DFT results

r2SCAN meta-GGA run on 4H-SiC, K_i (remark: this charge state isn't settled) finished: K–C nearest-neighbour bond length for charge -1 = 2.13 Å